{"compound": "oxygen vacancy with an added nitrogen atom near the interface of Al2O3 deposited on In0.5Ga0.5As(110)", "system": "0.3 Å inside the amorphous Al2O3 layer, measured from interface 1 with the upper (110) face of In0.5Ga0.5As", "method": "r2SCAN meta-GGA", "remark": "one site in one model; one charge is only metastable; includes a wider rearrangement of the stack; the same calculation in HSE06 missed its lab check", "defect transition level (+2/+1) above EV of In0.5Ga0.5As [eV]": -1.35, "defect transition level (+1/0) above EV of In0.5Ga0.5As [eV]": -0.36}
{"compound": "an In vacancy near the interface of pseudomorphic In0.5Ga0.5As on InP(001)", "system": "2.2 Å into the In0.5Ga0.5As from interface 1, at a site bonded to 4 As", "method": "r2SCAN meta-GGA", "remark": "one site in one model; one charge is only metastable; the defect moves or rebonds away from this site; not converged with the cell's size; the same calculation in HSE06 missed its lab check", "defect transition level (+1/0) above EV of In0.5Ga0.5As [eV]": 0.47}